DFT results

- Ag3In2Sn3 in R-3m: HSE06 hybrid DFT (remark: doubtful: it relaxed to a cell whose proportions differ from the given one's by over 8%) atomic volume 23 A^3/atom
- cerium nickel silicide CeNiSi in P63/mmc, No. 194: DFT (PBEsol) n at 193 nm 1.972, optical extinction coefficient at a wavelength of 193 nm 2.080
- potassium cadmium mercury arsenide KCd2Hg2As3 in R-3m, No. 166: MACE-MPA-0 (machine-learned potential) atomic volume 28 A^3/atom
- La-Cr-Ga compound LaCr2Ga2 in I4/mmm, No. 139: PBEsol+DMFT max. long-lived d moment (PM state) 3.779 μB, largest instantaneous d-electron local moment 3.979 μB
- VMnFeMg in P42/mmc: PBEsol+DMFT max. long-lived d moment (PM state) 2.785 μB, largest instantaneous d-electron local moment 3.133 μB
- Mn-Fe-Pt-Pd compound MnFe4Pt3Pd4 in Pmmm, No. 47, shear strain of +3% between the [100] and [010] directions: HSE06 hybrid DFT (remark: not the ground state) magnetization M 1.7 μ_B/atom
- ordered Sc0.6In0.2Al0.2N in R3m, No. 160: PET-MAD-S 1.6 (machine-learned potential) atomic volume 11 A^3/atom
- iron nickel germanide Fe2Ni3Ge in P-3m1, No. 164, at a pressure of 3 GPa: CHGNet 0.3.0 (machine-learned potential) atomic volume 11 A^3/atom